## a-InGaZnO$_4$ obtained at a quenching rate of 3 K ps⁻¹, Zn atom (bonded to 4 O; 2.12 Å from the defect) at an O vacancy holding two H (charge +2; as one H on metal and a hydroxyl; the missing O was bonded to 2 In and 1 Zn; nearest metals In at 2.1 Å, Zn at 2.1 Å, In at 2.2 Å, Ga at 2.9 Å and Zn at 3.4 Å)
LAK on r²SCAN geometries results
remark: such values missed their lab check; a learned potential made the glass
⁶⁷Zn NMR quadrupolar coupling parameter C_Q: 29.1 MHz